DFT results

Q: What does ωB97M-V//ωB97X-D3(BJ) give for the gas-phase reaction HfCpCl3 + cyclo[NHSiH2NHSiH2] → Hf(cyclo[NSiH2NHSiH2])Cl3 + CpH (second reactant: a molecular model of a silazane ring of two Si; surface modeled: silicon nitride)?
A: The κ_Eck at 100 °C for the highest-lying TS is 3.1, the κ_Eck at 200 °C for the highest-lying TS is 1.9, the κ_Eck at 300 °C for the highest-lying TS is 1.6 and the κ_Eck at 400 °C for the highest-lying TS is 1.4.

Task: estimate the ωB97M-V//ωB97X-D3(BJ) result for the gas-phase dissociation Ta(OMe)3⁻ → Ta(OMe)2⁻ + OCH3 (remark: not checked against measurements; a ground state's spin is unsure; the ion is at best metastable).
Answer: energy of dissociation at 0 K 3.97 eV

Task: estimate the HSE06 on r²SCAN geometries result for a Zn atom (neighbours O at 1.93, 1.98 and 2.00 Å; H at 1.69 Å; nearest metal Zn at 2.79 Å; 1.69 Å from the defect) at an O vacancy holding two H (charge +2; as one H on metal and a hydroxyl; the missing O was bonded to 1 In and 3 Zn; nearest metals Zn at 1.9 Å, Zn at 1.9 Å, In at 2.4 Å, Zn at 2.5 Å and Zn at 3.0 Å) in amorphous In-Zn oxide (In:Zn = 1:3) (remark: such values missed their lab check; a learned potential made the glass; the sign means little, as η is near 1).
Answer: electric quadrupole interaction constant C_Q(⁶⁷Zn) -11.6 MHz and EFG tensor asymmetry 0.89

Q: What does r²SCAN+rVV10//rev-vdW-DF2 give for cyclo[CH2CH2CH2CH2CH2CH2] on the Si termination of tetragonal WSi2(112) (remark: the same calculation in rev-vdW-DF2 missed its lab check on binding energies)?
A: The adsorption Gibbs free energy ΔG_ads(T, p) at T = 200 °C and p = 10 Pa, harmonic approximation is 0.64 eV, the adsorption Gibbs free energy ΔG_ads(T, p) at T = 300 °C and p = 10 Pa, harmonic approximation is 0.86 eV and the adsorption Gibbs free energy ΔG_ads(T, p) at T = 400 °C and p = 10 Pa, harmonic approximation is 1.08 eV.

Q: What does scalar-relativistic r²SCAN give for a two-atom system of uncharged In and Ta in free space (most stable electronic state found, plus sign indicates excess positive charge on the Ta side)?
A: The dipole moment μ at an interatomic distance of 1.5 Å is 2.78 D, the dipole moment μ at an interatomic distance of 1.6 Å is 2.39 D, the dipole moment μ at an interatomic distance of 1.8 Å is 2.30 D, the dipole moment μ at an interatomic distance of 2 Å is 0.98 D, the dipole moment μ at an interatomic distance of 2.2 Å is 1.24 D and the dipole moment μ at an interatomic distance of 2.4 Å is 1.33 D.

Task: estimate the LAK on r²SCAN geometries result for a Zn atom (bonded to 3 O and 1 H; to 4 O without the defect; 1.73 Å from the defect) at an O vacancy holding two H (charge 0; as two H on metals; the missing O was bonded to 1 Ga and 2 Zn; nearest metals Zn at 1.8 Å, Zn at 1.9 Å, Ga at 2.4 Å, Zn at 3.3 Å and Ga at 3.3 Å) in amorphous phase of In-Ga-Zn-O with 1:1:4 cation stoichiometry (remark: such values missed their lab check; a learned potential made the glass).
Answer: electric quadrupole interaction constant C_Q(⁶⁷Zn) -15.9 MHz

Q: What does ωB97X-D3(BJ) give for the pre-reactive complex for the oxidative addition reaction PtCl2(CO) + H2O → PtH(OH)Cl2(CO) in the gas phase (spin singlet)?
A: The O-H internuclear distance for the bond broken in going from reactants to products is 0.97 Å, the MBO(O–H) for the bond broken during the reaction is 0.94, the Pt–O separation for the bond created by the reaction is 2.10 Å, the MBO of the Pt–O bond that forms in the reaction is 0.39, the Pt–H separation for the bond created by the reaction is 2.61 Å and the MBO of the Pt–H bond that forms in the reaction is 0.00.

Q: What does HSE give for Sc_W defect in a free-standing 2H-WSe2 monolayer (remark: a further charge may be stable)?
A: The stable charge state at midgap Fermi level is -1 e, the upper end of the range of stable charges is 0.00 e and the smallest stable q (signed) is -2 e.

Task: estimate the B2GP-PLYP-D3(BJ)//ωB97X-D3(BJ) result for gaseous WS3 (name: tungsten trisulfide) (remark: not checked against measurements; lacks the spin-orbit correction).
Answer: vertical electron detachment energy of the anion 4.26 eV

Q: What does r²SCAN give for one impact of a neutral 35 eV Ar atom on fluorinated m-HfO2(-111) (18.3 F/nm²) (incident along the normal, aimed at a point 0.1 Å from the middle of the widest gap between the top atoms, on a line that passes 1.73 Å from F 1.0 Å above the top and 1.85 Å from F 0.3 Å above the top, slab at 0 K) (remark: not checked against measurements; one trajectory, not a mean; too near zero to tell its sign)?
A: The energy of the relaxed post-impact slab and all outgoing species at rest, relative to the initial slab plus the isolated projectile is 0.04 eV.

Task: estimate the LAK on r²SCAN geometries result for an O atom (neighbours Ga at 1.86 Å (which has 3 O), In at 2.12 Å (5 O), In at 2.19 Å (5 O); 3.13 Å from the defect) at an O vacancy (charge 0; the missing O was bonded to 1 In, 1 Ga and 2 Zn; nearest metals Ga at 1.5 Å, In at 1.9 Å, Zn at 2.4 Å, Zn at 2.5 Å and Zn at 3.6 Å) in amorphous InGaZnO4 of low density (5.24 g/cm³) (remark: such values missed their lab check; a learned potential made the glass).
Answer: C_Q(¹⁷O) 5.08 MHz and EFG tensor asymmetry 0.37

Q: What does LC-ωPBE-D3(BJ)/SMD//B3LYP-D4 give for the aqueous cleavage of the Si-Si bond of Si(OH)3-SiH3 (a cluster model of silicon) by two HF (3 further explicit waters, etchant at 1 mol/L, its parts already together, associative path) (remark: this method missed its lab check; the change with temperature is unreliable)?
A: The log₁₀(k_TST/s⁻¹) per bond (80 °C, [preassociated etchant] = 1 M) is -3.4.

Q: What does r²SCAN ΔSCF on r²SCAN+rVV10 geometries give for a B atom (in B2H5; bonded to 3 H and B, and to O of the surface) of the adsorbed product of the step O-H* + B2H6 → O-B2H5* + H2 on α-cristobalite SiO2(101) surface with 4.9 single silanol groups per nm² (adsorption density 0.61 nm⁻²) (remark: not checked against measurements; the product may have lower forms)?
A: The B 1s core-level shift with respect to B bound to 4 H and another B in gaseous B2H6 is 0.84 eV, the initial-state contribution to the B 1s core-level shift relative to B bonded to 4 H and B in gas-phase B2H6 is 1.65 eV and the B 1s final-state shift vs. B with 4 H and one B as nearest neighbors in B2H6 vapor is -0.81 eV.

Q: What does LAK on r²SCAN geometries give for an In atom (neighbours O at 2.11, 2.19, 2.21, 2.24, 2.28, 2.50 and 2.53 Å; nearest metal In at 3.10 Å; 5.0 Å from the defect) at an O vacancy holding two H (charge +1; as H2; the missing O was bonded to 1 In and 2 Ga; nearest metals Ga at 1.8 Å, In at 2.1 Å, Ga at 3.0 Å, Ga at 3.0 Å and Ga at 3.2 Å) in amorphous oxide of In and Ga in the atomic ratio 1:1 (remark: a learned potential made the glass; it may ionize in a larger cell; this form is never the stable one in HSE06)?
A: The s-projected atomic spin population (PAW sphere) is 0.006 electrons, the p contribution to the atom's net spin in its projector augmented-wave (PAW) sphere is 0.002 electrons and the local d spin magnetization in the PAW sphere is 0.000 electrons.

Q: What does r²SCAN+rVV10 give for the reaction N-Ti(NMe2)3* + NH3 → N-Ti(NH2)(NMe2)2* + HNMe2 (co-reactant's ligand exchange; following N-H* + Ti(NMe2)4 → N-Ti(NMe2)3* + HNMe2; the grafted Ti is bonded to one NH of the surface) on β-Si3N4(0001) with mixed NH2 (6.0 per nm²) and NH (6.0 per nm²) termination (periodic surface cell, 1.50 nm²) (remark: this method missed its lab check on barriers)?
A: The forward reaction barrier from the adsorbed state is 0.85 eV, the E_TS − E(separated reactants) is 0.42 eV and the E_b,rev referenced to the adsorbed products is 0.23 eV.

Task: estimate the r²SCAN+rVV10 on rescaled r²SCAN geometries result for H trapped at a vacancy of Al in NiAl [Pm-3m] (H next to 2 Ni and 2 Al, one Ni atom moved from its own site to a site of Al) (remark: not checked against measurements; the lone vacancy reconstructs, with one Ni atom moved from its own site to a site of Al).
Answer: ZPE-uncorrected E_bind(H_i–vacancy) with attraction taken as positive 0.71 eV and E_b(H–vacancy) for interstitial H (positive = bound, incl. r²SCAN ZPE) 0.70 eV

Task: estimate the r²SCAN+rVV10//rev-vdW-DF2 result for the SiCl(CH3)3/Ni(111) adsorption system (remark: the same calculation in rev-vdW-DF2 missed its lab check on binding energies).
Answer: adsorption Gibbs free energy ΔG_ads(T, p) at T = 200 °C and p = 10 Pa, harmonic approximation 0.48 eV, adsorption Gibbs free energy ΔG_ads(T, p) at T = 300 °C and p = 10 Pa, harmonic approximation 0.71 eV and adsorption Gibbs free energy ΔG_ads(T, p) at T = 400 °C and p = 10 Pa, harmonic approximation 0.95 eV

Task: estimate the LAK on r²SCAN geometries result for an O atom (neighbours Ga at 1.81 Å (which has 3 O), Ga at 1.86 Å (4 O), Zn at 2.18 Å (5 O); 3.13 Å from the defect) at an O vacancy holding one H (charge 0; as H on metal; the missing O was bonded to 2 Ga and 1 Zn; nearest metals Zn at 1.6 Å, Ga at 1.8 Å, Zn at 3.0 Å, Ga at 3.0 Å and Zn at 3.4 Å) in amorphous Ga-Zn oxide (Ga:Zn = 1:2) (remark: a learned potential made the glass; this form is never the stable one in HSE06).
Answer: s-projected atomic spin population (PAW sphere) 0.003 electrons and p contribution to the atom's net spin in its projector augmented-wave (PAW) sphere 0.067 electrons

Task: estimate the DD-PBE0 on HSE06 geometries result for the point defect Cu_In in bixbyite In2O3 (charge +1, spin 3/2, on the In site with 6 O at a mean 2.18 Å, about C1 symmetry, nucleus: O with 1 Cu at 2.05 Å and 3 In at 2.17 to 2.22 Å, 2.05 Å from the atom with the most spin) (remark: the ground state is unsure).
Answer: ¹⁷O Fermi contact term -15.6 MHz, ¹⁷O axial hyperfine parameter b with A∥ = a + 2b -9.54 MHz, ¹⁷O quadrupolar coupling constant C_Q -3.36 MHz and ∫(ρ↑ − ρ↓) dV over the atom's Voronoi cell 0.166 electrons

Task: estimate the rev-vdW-DF2 result for an ordered monolayer of the phosphonic acid C4H11O3P (R-PO(OH)2 → RPO3H* + H*, R = butyl, H* on a surface anion) on pristine (001) facet of monoclinic-phase WO3 (remark: this kind of calculation missed its lab check; at one density or more, protons moved, so the layer isn't quite the equation's product).
Answer: preferred areal density based on per-molecule energy (1.84 versus 3.69) 1.84 molecules/nm²

Q: What does ωB97M-V without VV10//ωB97X-D3(BJ) give for gaseous NiF3 (name: nickel trifluoride) (remark: not checked against measurements)?
A: The static isotropic electronic polarizability α_iso is 4.89 Å³.

Task: estimate the transition-state theory on rev-vdW-DF2//r²SCAN+rVV10 result for the reaction MoO2Cl2 → MoO2Cl* + Cl* at a full inhibitor layer of isopropanol (bound by iPrOH → C3H7O* + ½ H2; 3.9 per nm²) on clean Mo(110) (surface cell area 1.54 nm², p = 10 Pa) (remark: not checked against measurements; an upper limit; the inhibitors move aside, over an unknown barrier; with estimated vibrations).
Answer: log10 of the reactive uptake coefficient at 400 °C 0.0

Q: What does PBE0-D3(BJ) give for the gas-phase reaction Rh(Me-amd)(C2H4)2 + NH3 → Rh(NH2)(C2H4)2 + HMe-amd (Me-amd: N,N'-dimethylacetamidinato) (remark: not checked against measurements)?
A: The ΔH(298 K) of reaction is 123.0 kJ mol⁻¹ and the reaction entropy at 298 K and 1 bar is 30 J/(mol K).

Task: estimate the scalar-relativistic LDA result for a two-atom system of uncharged N and I in free space (CM-frame energies, classical scattering off the repulsive wall of the lowest electronic state found) (remark: not checked against measurements).
Answer: σ_MT(E = 100 eV) 3.11 Å², σ_MT(E = 300 eV) 1.80 Å², σ_MT(E = 1000 eV) 0.861 Å² and σ_MT(E = 3000 eV) 0.383 Å²